compound	symmetry	method	volume-normalised absorption cross-section of a small spherical particle in water over 400–700 nm [μm²/μm³]	volume-normalised absorption cross-section of a small spherical particle in water over 700–1350 nm [μm²/μm³]
Ti2Pt9Ga	P4/mmm, #123	r²SCAN	7.1	2.7
NiCu8Au2	C2/m	r²SCAN	23	3.5
Tm2Os3Ga10	P4/mbm, #127	r²SCAN	8.5	4.0
Ba4Se3Br	I4/mmm, #139	r2SCAN+rVV10	0.63	24
Zr2NiRh	P21/m, #11	r²SCAN	13	4.6
HfNiCuZn	F-43m, #216	r²SCAN	20	6.9
ScAu4Zn6	P-6m2, #187	r²SCAN	13	2.9
Cr2Te3	P-31c, #163	r²SCAN	14	7.1
SrZnC	C2/m	r²SCAN	49	8.0
PaNiAs	P-6m2, #187	r²SCAN	13	5.4
ZrRhZnIn	F-43m, #216	r²SCAN	11	2.8
Zr4PtAu	P4/mcc, #124	r²SCAN	18	4.2
HfCuAl	P-62m	r²SCAN	14	4.2
CaAc2InN	P4/mmm, #123	r2SCAN+rVV10	18	5.8
RbCr4O8	I4/m	r2SCAN+U	4.9	14
ScV6Sn6	P6/mmm, #191	r²SCAN	15	5.5
PrNi2Ge2	I4/mmm	r²SCAN	18	10
MgMnPt4Al2	R-3m, #166	r²SCAN	26	4.6
Pa2BeB10	Pbam, #55	r²SCAN	12	7.2
Au2CuAl	Fm-3m	r²SCAN	22	1.4
Sc6SnGe2Te3	C2/m, #12	r²SCAN	14	5.0
Zr2PtZn	P4/mmm	r²SCAN	19	5.2
Ag5F6	C2/m, #12	r²SCAN	4.8	20
Mg2Pd9Te	P4/mmm	r²SCAN	15	4.5